Formula, Space group, System, Functional, Remark, Result
SiAl7, P4/mmm, "Hg substituting for Si, 1 in 8", PBEsol, -, density of states within about 0.4 eV of the Fermi level 0.408 states/eV per atom
HfZr3CN3, R3m, "neutral N interstitial, 32-atom cell", r²SCAN, -, density of states within about 0.4 eV of the Fermi level 0.257 states/eV per atom
NbTaN2, "P3m1, #156", -, PBE, -, density of states within about 0.4 eV of the Fermi level 0.188 states/eV per atom
NiSi2 (nickel disilicide), "Fm-3m, #225", "zinc atom occupying a nickel lattice site (Zn_{Ni}), Zn doping level: 12.5%", PBE, -, density of states within about 0.4 eV of the Fermi level 0.318 states/eV per atom
MoSi4C5, "P3m1, #156", "gallium atom occupying a silicon lattice site (Ga_{Si}) (site 4 of 4), 1 out of 16", PBEsol, -, density of states within about 0.4 eV of the Fermi level 0.164 states/eV per atom
WNbSe2Te2, "P3m1, #156", -, LDA, "doubtful: the average over energy may be far from the value at the Fermi level itself, and can even change the other way", density of states within about 0.4 eV of the Fermi level 0.458 states/eV per atom
CrTa3Se8, -, free-standing 2D crystal, r²SCAN, -, density of states within about 0.4 eV of the Fermi level 0.293 states/eV per atom; spin polarisation near the Fermi level -23.55 %; largest spin moment on one atom 2.261 μB
rock-salt titanium(IV) carbide, "Fm-3m, #225", "manganese atom occupying a titanium lattice site (Mn_{Ti}), 1 out of 16", r²SCAN, -, density of states within about 0.4 eV of the Fermi level 0.137 states/eV per atom; spin polarisation near the Fermi level -0.51 %; net spin moment of the cell 2.737 μB; largest spin moment on one atom 2.481 μB
Ga3Hf5, "P6_3/mcm, #193", "germanium atom occupying a gallium lattice site (Ge_{Ga}), Ge doping level: 16.7%", optB88-vdW, -, density of states within about 0.4 eV of the Fermi level 0.599 states/eV per atom
PdNiSi2, P21/m, "neutral Pd interstitial, 32-atom cell", PBE, -, density of states within about 0.4 eV of the Fermi level 0.308 states/eV per atom
purple plague (gold dialuminide), "Fm-3m, #225", -, PBE, -, density of states within about 0.4 eV of the Fermi level 0.295 states/eV per atom
BiIn2P, "P4mm, #99", -, PBEsol, -, density of states within about 0.4 eV of the Fermi level 0.301 states/eV per atom; energy of mixing from InBi and InP in the P4/nmm structure 40.39 meV/atom
SnSiGe2, "R3m, #160", -, LDA, -, density of states within about 0.4 eV of the Fermi level 0.089 states/eV per atom
ZrHfC2, "Pmmn, #59", "neutral carbon monovacancy (V_{C}) (next to 4 Hf and 2 Zr), cell size N_atoms = 32", PBEsol, -, density of states within about 0.4 eV of the Fermi level 0.204 states/eV per atom
Ta2NbN3, P3, "W substituting for Nb (3-fold site), 1 in 6", revPBE, -, density of states within about 0.4 eV of the Fermi level 0.153 states/eV per atom
WSiGe, "Pmmn, #59", "zirconium atom occupying a tungsten lattice site (Zr_{W}) (next to 4 Ge and 6 Si), Zr doping level: 25%", LDA, -, density of states within about 0.4 eV of the Fermi level 0.260 states/eV per atom
TaNbSi2, "Pmm2, #25", -, PBE, -, density of states within about 0.4 eV of the Fermi level 0.402 states/eV per atom
TiNb3N4, "P-6m2, #187", -, PBE, -, density of states within about 0.4 eV of the Fermi level 0.364 states/eV per atom
Ag2La, "Imma, #74", "magnesium atom occupying a silver lattice site (Mg_{Ag}), 1 out of 16", PBE, -, density of states within about 0.4 eV of the Fermi level 0.759 states/eV per atom
FeB-type titanium monosilicide, -, "neutral silicon monovacancy (V_{Si}), cell size N_atoms = 32", PBE, -, density of states within about 0.4 eV of the Fermi level 0.575 states/eV per atom
Sn2CdTe3, "P-3m1, #164", "neutral cadmium interstitial (Cd_{i}), cell size N_atoms = 24", r²SCAN, -, density of states within about 0.4 eV of the Fermi level 0.220 states/eV per atom
Sn2Ni2CuAu3, "Amm2, #38", "cobalt atom occupying a copper lattice site (Co_{Cu}), 1 out of 4", PBEsol, -, density of states within about 0.4 eV of the Fermi level 0.568 states/eV per atom; spin polarisation near the Fermi level -11.33 %; net spin moment of the cell 1.54 μB; largest spin moment on one atom 1.230 μB
NbZrN2, "P-6m2, #187", -, AM05, -, density of states within about 0.4 eV of the Fermi level 0.390 states/eV per atom
Hf4CN3, "Cmmm, #65", -, PBEsol, -, density of states within about 0.4 eV of the Fermi level 0.250 states/eV per atom
PtZrSe3Te, "P3m1, #156", "bismuth atom occupying a tellurium lattice site (Bi_{Te}), 1 out of 4", PBE+D3(BJ), -, density of states within about 0.4 eV of the Fermi level 0.382 states/eV per atom
NiCo3Si8, "Cmmm, #65", -, PBE, -, density of states within about 0.4 eV of the Fermi level 0.259 states/eV per atom
MoHfSi, "Pnma, #62", -, PBEsol, -, density of states within about 0.4 eV of the Fermi level 0.437 states/eV per atom
WZrK2O6, "P4/mmm, #123", -, r2SCAN+rVV10, doubtful, density of states within about 0.4 eV of the Fermi level 0.074 states/eV per atom
L12 Ni3Pd, -, "gold atom occupying a nickel lattice site (Au_{Ni}), Au doping level: 8.33%", vdW-DF, -, density of states within about 0.4 eV of the Fermi level 1.503 states/eV per atom; spin polarisation near the Fermi level -67.30 %; net spin moment of the cell 8.491 μB; largest spin moment on one atom 0.718 μB
Ca3Hf3Sn2C2, P-4m2, "Ta substituting for Hf (site 1 of 2), 16.7% Ta", PBEsol, -, density of states within about 0.4 eV of the Fermi level 0.483 states/eV per atom
Ta3CN2, "R32, #155", "neutral nitrogen monovacancy (V_{N}), cell size N_atoms = 24", optB86b-vdW, -, density of states within about 0.4 eV of the Fermi level 0.422 states/eV per atom
WNbS4, -, "scandium atom occupying a niobium lattice site (Sc_{Nb}) in a sheet, 1 out of 6", GFN1-xTB (tight binding), -, density of states within about 0.4 eV of the Fermi level 0.507 states/eV per atom